First-principles data

formula & symmetry & system & functional & remark & result \\
\hline
cubic dysprosium oxide & - & C at the Dy position, 24d (0.28, 0, 0.25), at the defect's most favourable chemical potentials & r2SCAN with HSE06 band edges & further charges may be stable & formation energy with Fermi level at valence band top (charge +1) 0.58 eV \\
Sr6NiGa & Amm2, #38 & - & DFT (r2SCAN) & - & quadrupole coupling size (Ga) 28.4 MHz; highest NQR line (Ga) 14.9 MHz \\
RbAgF3 & I4/mcm & - & DFT (r2SCAN) & - & reflectance (450 nm) 6 %; reflectance (550 nm) 69 %; reflectance (633 nm) 60 %; reflectance (650 nm) 61 % \\
MgBeS2 & I-42d, #122 & Mg self-interstitial, under the most favorable growth conditions for the defect & r2SCAN with HSE06 band edges & further charges may be stable & formation energy with Fermi level at valence band top (charge +2) -2.38 eV; formation energy with Fermi level at valence band top (charge +1) 0.82 eV; formation energy with Fermi level at valence band top (charge 0) 4.30 eV \\